1. a-In-Zn-O (cation ratio In:Zn = 2:1), In atom (bonded to 5 O; 3.19 Å from the defect) at an O vacancy holding two H (charge +2; as one H on metal and a hydroxyl; the missing O was bonded to 2 In and 2 Zn; nearest metals Zn at 2.2 Å, In at 2.2 Å, Zn at 2.3 Å, In at 2.6 Å and In at 2.9 Å): LAK on r2SCAN geometries (remark: such values missed their lab check, which had only other elements; a learned potential made the glass; includes a lasting rearrangement of the glass) QCC C_Q for In-115 222 MHz
2. low-density amorphous InGaZnO₄ (5.24 g/cm³), In atom (bonded to 5 O; 3.69 Å from the defect) at interstitial H (charge +1; as a hydroxyl; nearest metals Ga at 2.4 Å, Ga at 2.6 Å, In at 2.8 Å, In at 3.1 Å and Zn at 3.3 Å): HSE06 on r2SCAN geometries (remark: such values missed their lab check, which had only other elements; a learned potential made the glass; includes a lasting rearrangement of the glass) QCC C_Q for In-115 -252 MHz
3. amorphous In-Ga-Zn oxide (In:Ga:Zn = 2:3:1), In atom (bonded to 5 O; 2.65 Å from the defect) at interstitial H (charge +1; as a hydroxyl; nearest metals Ga at 2.4 Å, Ga at 2.5 Å, In at 2.7 Å, Ga at 2.9 Å and Ga at 3.0 Å): HSE06 on r2SCAN geometries (remark: such values missed their lab check, which had only other elements; a learned potential made the glass) QCC C_Q for In-115 269 MHz
4. amorphous oxide with a metal composition of In:Ga:Zn = 4:1:1, In atom (bonded to 4 O; to 5 O without the defect; 2.02 Å from the defect) at an O vacancy (charge 0; the missing O was bonded to 4 In; nearest metals In at 1.6 Å, In at 1.9 Å, In at 2.0 Å, In at 2.7 Å and In at 3.6 Å): HSE06 on r2SCAN geometries (remark: such values missed their lab check, which had only other elements; a learned potential made the glass) QCC C_Q for In-115 173 MHz
5. amorphous In-Ga oxide (In:Ga = 3:1), In atom (bonded to 6 O; 3.41 Å from the defect) at an O vacancy with one H 3.7 Å away (charge -1; as H on metal; the missing O was bonded to 2 In and 1 Ga; the metals nearest to the vacant site are In at 2.0 Å, In at 2.0 Å, In at 3.4 Å, In at 3.4 Å and In at 3.5 Å): LAK on r2SCAN geometries (remark: such values missed their lab check, which had only other elements; a learned potential made the glass; metals trap two of the electrons, and in HSE06 such forms are almost never as stable as charge +1) QCC C_Q for In-115 314 MHz
6. amorphous In2O3, In atom (bonded to 5 O at 2.07 to 2.23 Å), defect-free, quenched sample 6: LAK on r2SCAN geometries (remark: such values missed their lab check, which had only other elements; a learned potential made the glass; the sign means little, as η is near 1) QCC C_Q for In-115 228 MHz
7. a-In-Zn-O (cation ratio In:Zn = 5:1), In atom (bonded to 6 O; 3.94 Å from the defect) at interstitial H (charge +1; as a hydroxyl; nearest metals In at 2.6 Å, In at 2.7 Å, In at 2.7 Å, In at 2.8 Å and In at 2.8 Å): HSE06 on r2SCAN geometries (remark: such values missed their lab check, which had only other elements; a learned potential made the glass) QCC C_Q for In-115 -254 MHz
8. amorphous oxide with a metal composition of In:Ga:Zn = 5:1:3, In atom (bonded to 5 O at 2.06 to 2.49 Å), defect-free, quenched sample 6: LAK on r2SCAN geometries (remark: such values missed their lab check, which had only other elements; a learned potential made the glass) QCC C_Q for In-115 -147 MHz
9. amorphous oxide with a metal composition of In:Ga:Zn = 3:2:1, In atom (bonded to 6 O; 3.62 Å from the defect) (the higher in coupling of 2 such) at an O vacancy (charge 0; the missing O was bonded to 2 In and 1 Ga; nearest metals In at 1.7 Å, In at 1.9 Å, Ga at 2.6 Å, Ga at 3.1 Å and Ga at 3.4 Å): HSE06 on r2SCAN geometries (remark: such values missed their lab check, which had only other elements; a learned potential made the glass) QCC C_Q for In-115 -218 MHz
10. amorphous oxide with a metal composition of In:Ga:Zn = 2:1:1, In atom (bonded to 4 O and 1 H; to 6 O without the defect; 2.07 Å from the defect) at an O vacancy holding two H (charge +2; as one H on metal and a hydroxyl; the missing O was bonded to 1 In, 2 Ga and 1 Zn; nearest metals Ga at 1.7 Å, Zn at 2.0 Å, In at 2.2 Å, Ga at 2.9 Å and In at 3.8 Å): r²SCAN (remark: such values missed their lab check, which had only other elements; a learned potential made the glass) QCC C_Q for In-115 198 MHz, electric field gradient asymmetry parameter 0.58
11. a-In-Ga-O (cation ratio In:Ga = 2:1), In atom (bonded to 5 O at 2.03 to 2.23 Å), defect-free, quenched sample 5: r2SCAN with semicore states (remark: such values missed their lab check, which had only other elements; a learned potential made the glass; the sign means little, as η is near 1) QCC C_Q for In-115 -48 MHz
12. amorphous oxide with a metal composition of In:Ga:Zn = 2:1:3, In atom (bonded to 5 O at 2.11 to 2.25 Å), defect-free, quenched sample 4: r2SCAN with semicore states (remark: such values missed their lab check, which had only other elements; a learned potential made the glass) QCC C_Q for In-115 240 MHz